Simulation summary

LiCuO2 (Fd-3m) (start: HSE06) was studied in spin-polarised G₀W₀@HSE06, where its HSE06+G0W0 offset of the lowest empty d level above the conduction band minimum equals 0.00 eV. Within DD-r2SCANH, Si6B7P7H36 (R3, no. 146) is found to have a difference between the lowest direct and fundamental band gaps (E_dir − Eg) in DD-r2SCANH of 0.01 eV. Within revTPSS, orthorhombic iridium monosilicide is found to have a mass per unit volume of 13.21 g/cm³ and an electronic DOS g(EF) of 0.38 per eV per atom. Measurements on IrSi (Pnma) find a density of 13.1 g/cm³. CrFe3As3 (C2/m, no. 12) was studied in r2SCAN+rVV10, where its mean atomic volume equals 14.9 Å³/atom. MgNiO2 (Fd-3m, no. 227) was studied in r2SCAN+U, where its mass per unit volume equals 5.18 g/cm³ and its E_hull (compound itself excluded from the hull) equals 12 meV per atom. CuCoB2O5 (P4_2/mcm, no. 132) was studied in r2SCAN+U, where its total magnetic moment per atom equals 0.22 μ_B/atom. Within r²SCAN, Pd3InSi4 (P-62m, no. 189) is found to have a mean atomic volume of 17.4 Å³/atom. Within r2SCAN+rVV10, ZnSnSiO5 (P-1) is found to have a mean atomic volume of 12.3 Å³/atom. The (011) face of MnCo3 (Immm, no. 71) was studied in r²SCAN, where its work function φ equals 4.17 eV. Within r²SCAN, TmSc3O6 (C2, no. 5) is found to have a heat of formation of -3.88 eV atom⁻¹. W7Si3 (P6_3/mmc, no. 194) was studied in r²SCAN, where its heat of formation equals 0.13 eV atom⁻¹. Within r2SCAN+rVV10, LaHfSbO5 (P21/c) is found to have a mass per unit volume of 7.66 g/cm³, an E_hull (compound itself excluded from the hull) of 77 meV per atom and a cohesive energy per atom of 6.56 eV atom⁻¹. Within r2SCAN+U, the (110) surface of CaZn3Fe8O16 (I-42d) is found to have a surface energy γ of 1.34 J/m^2. Within r2SCAN+U+rVV10, Fe3S2Cl5 (Imm2, no. 44) is found to have a total magnetic moment per atom of 0.00 μ_B/atom. CoZn (P4/nmm, no. 129) was studied in r²SCAN, where its modulus of elasticity in shear equals 46 GPa and its elastic modulus equals 124 GPa. Mn2VSbTe2 (Cmcm) was studied in r2SCAN+rVV10, where its largest site-resolved magnetic moment equals 4.17 μB, its saturation magnetization equals 0.00 T, its magnitude of the spin polarisation P at the Fermi energy equals 0.00 % and its ferromagnetic stabilization energy relative to the lowest competing magnetic order equals -80 meV per magnetic atom.